Computed values

* Ti4PtAg (P4/mmm): GGA-PBEsol lowest optical phonon at the zone centre (negative if imaginary) 85.51 cm⁻¹
* LiMgAlO3 (Imm2): rSCAN (remark: doubtful: it includes the strain energy of another functional's geometry) energy of formation -3.01 eV per atom
* ZrSi2C3 (Imm2): GGA-PBEsol (remark: doubtful: the gap is so narrow that the bands may be inverted) mean electron mass 0.32 electron masses
* TaPtAl (F-43m): PET-MAD-S 1.6 (machine-learned potential) lowest optical phonon at the zone centre (negative if imaginary) 173.1 cm⁻¹, mean lattice thermal conductivity at 300 K 33.41 W/(m K), mean lattice thermal conductivity at 300 K with a single isotope of each element 33.66 W/(m K)
* NaPS2 (Cc): GGA-PBEsol bulk modulus 19 GPa
* SrPtO3 (P6_322): SevenNet-0 (machine-learned potential) elastic constant C44 32.28 GPa, highest zone-centre vibration of the computed cell 582.0 cm⁻¹, Poisson's ratio (Hill average) 0.345, longitudinal speed of sound in a polycrystal 4.257 km/s, transverse speed of sound in a polycrystal 2.069 km/s, elastic Debye temperature 274.5 K
* hR24-WB3 (R-3m): HSE03 calculated band gap 0.00 eV
* SrLa2Al2 (Cmmm): GGA-PBEsol resistivity at 300 K 91.1 μΩ cm
* BaSc2Y (P4/mmm): HSE03 volume 34.7 Å³ per atom
* CsLaSeTe (R3m): GGA-PBEsol (remark: without LO-TO splitting) top optical phonon 151 cm⁻¹
* CdZn2In2O6 (R3m), at 5 GPa: GGA-PBEsol (remark: without LO-TO splitting) top optical phonon 697 cm⁻¹
* CdHg2ZnTe4 (R3m): GGA-PBEsol (remark: doubtful) mean lattice thermal conductivity at 300 K 1.673 W/(m K), lattice thermal conductivity along the c axis at 300 K 1.159 W/(m K), mean lattice thermal conductivity at 300 K with a single isotope of each element 1.686 W/(m K)